First-principles data

According to r²SCAN, Na2YWO8P [Ibca] has a CBM effective mass of 3.70 m₀. At the r2SCAN+rVV10 level, RuZnRbCl6 [P312] shows a CBM effective mass of 20.00 m₀.